Formula & Space group & Functional & Mean atomic volume [Å3/atom] \\
\hline
Zr4Co & No. 139 & r²SCAN & 21 \\
Fe8TaO4(PO4)7 & No. 1 & r2SCAN+U & 17 \\